Calculated properties

## wurtzite AlN (P6<sub>3</sub>mc, no. 186), K substitutional on Al, charge -2, atom: N with 3 Al at 1.79 to 1.80 Å and 1 K at 2.37 Å, 2.4 Å from the defect
r²SCAN results
ground-state Bader charge of N: -2.31 e
Δq<sub>Bader</sub>(N) relative to the pristine bulk: 0.09 e